Calculated properties

We ran PBEsol on r²SCAN+rVV10 geometries on Ta substituting for Hf at the 180° domain wall on (010) in ferroelectric orthorhombic (Pca2_1) HfO2 (DW type: tetragonal pattern conserved with no polar-layer offset, charge: +1, defect position in nonpolar parent cell: (0, 0, 0), DW area per defect: 53 Å², DW motion: O stays in its cation tetrahedron) (remark: not checked against measurements) and found that its domain-wall propagation barrier in the absence of the defect, at equal wall area is 0.234 eV. We ran r²SCAN on r²SCAN+rVV10 geometries on substitutional Si on the Al site at the 180° domain wall lying in the (10-10) plane of wurtzite AlN (zigzag inversion domain boundary IDB*, +4% biaxial strain in the basal plane, charge state +1, one defect per 94 Å² of wall area, wall kept planar as it moves) (remark: not checked against measurements) and found that its domain-wall propagation barrier in the absence of the defect, at equal wall area is 2.039 eV. We ran HSE06 on r²SCAN+rVV10 geometries on substitutional Hf on the Ga site at the 180° domain wall lying in the (21-30) plane of wurtzite GaN (stepped IDB* (a kink each 2½ cells), propagating through movement of those kinks, net defect charge +1, one defect in each 87 Å² of wall) (remark: not checked against measurements) and found that its domain-wall propagation barrier in the absence of the defect, at equal wall area is 1.137 eV. We ran LDA on r²SCAN+rVV10 geometries on paired La_Hf and V_O at the 180° DW on (100) in o-HfO2 (Pca2_1) (tetragonal mode preserved across the wall, polar layers in registry, charge state +1, defect pair at (0, 0, 0) and (0.25, -0.25, 0.25) in the nonpolar parent cell, 3-fold coordinated O site, one pair per 51 Å² of wall, wall motion with O remaining inside its cation tetrahedron) (remark: not checked against measurements; depends on the cell's width) and found that its domain-wall propagation barrier in the absence of the defect, at equal wall area is 0.316 eV. We ran LDA on r²SCAN+rVV10 geometries on B in place of Al paired with O in place of N at the 180° domain wall on (10-10) in wurtzite AlN (the zigzag inversion boundary IDB*, charge +1, defect at (0.333, 0.667, 0) and (0.333, 0.667, -0.5) of the non-polar parent's cell, one defect per 93 Å² of wall, wall moving held flat) (remark: not checked against measurements) and found that its domain-wall propagation barrier in the absence of the defect, at equal wall area is 2.976 eV. When a vacancy of Pb at the 180° domain wall on (110) in tetragonal PbTiO3 (with a and b clamped to SrTiO3, charge -2, defect at (0, 0, 0) of the non-polar parent's cell, one defect per 91 Å² of wall) is calculated with r²SCAN on r²SCAN+rVV10 geometries (remark: not checked against measurements), the domain-wall propagation barrier in the absence of the defect, at equal wall area is 0.353 eV. When iron substituted for lithium at the 180° domain wall on the (11-20) plane of LiNbO3 (space group R3c) (Y-type wall, q = +2, defect at (0.25, 0.25, 0.25) in the rhombohedral cell of the paraelectric parent, 82 Å² of wall per defect) is calculated with PBEsol on r²SCAN+rVV10 geometries (remark: not checked against measurements), the domain-wall propagation barrier in the absence of the defect, at equal wall area is 0.172 eV. We ran r²SCAN+rVV10 on a missing O atom at the (100) 180° domain wall of ferroelectric orthorhombic HfO2 (space group Pca2₁) (with the tetragonal pattern reversed and the polar layers in register, charge +2, defect at (0.25, 0.75, 0.25) of the non-polar parent's cell, 3-fold O site, one defect per 51 Å² of wall, wall moving with oxygen crossing the cation plane) (remark: not checked against measurements) and found that its domain-wall propagation barrier in the absence of the defect, at equal wall area is 0.097 eV. When a missing O atom at the (010) 180° domain wall of ferroelectric orthorhombic Hf0.5Zr0.5O2 (space group Pca2₁) (with the tetragonal pattern reversed and the polar layers in register, which is locally Pbca, cations ordered in planes that alternate along c, at +1% biaxial strain across the polar axis, charge +2, defect at (0.25, 0.75, 0.25) of the non-polar parent's cell, 3-fold O site, one defect per 53 Å² of wall, wall moving with oxygen crossing the cation plane) is calculated with r²SCAN on r²SCAN+rVV10 geometries (remark: not checked against measurements), the domain-wall propagation barrier in the absence of the defect, at equal wall area is 0.820 eV. We ran r²SCAN+rVV10 on C in place of N at the 180° domain wall on (21-30) in wurtzite AlN (an IDB* with a kink every 2½ cells, whose step moves those kinks, at +4% biaxial strain across the polar axis, charge -1, one defect per 83 Å² of wall) (remark: not checked against measurements) and found that its domain-wall propagation barrier in the absence of the defect, at equal wall area is 0.665 eV. We ran r²SCAN on r²SCAN+rVV10 geometries on Y substituting for Hf at the 180° domain wall on (010) in ferroelectric orthorhombic (Pca2_1) Hf0.5Zr0.5O2 (tetragonal pattern unchanged across the wall, polar layers unshifted, cations ordered in alternating planes ⊥ c, charge q = -1, defect position (0, 0, 0) in nonpolar parent-cell coordinates, wall area 53 Å²/defect, non-crossing wall motion (each O stays in its own cation tetrahedron)) (remark: not checked against measurements) and found that its domain-wall propagation barrier in the absence of the defect, at equal wall area is 0.158 eV. We ran PBEsol on r²SCAN+rVV10 geometries on a proton bound to N at the 180° domain wall on (11-20) in wurtzite AlN (the armchair inversion boundary, charge +1, one defect per 107 Å² of wall, wall moving held flat) (remark: not checked against measurements) and found that its domain-wall propagation barrier in the absence of the defect, at equal wall area is 1.873 eV.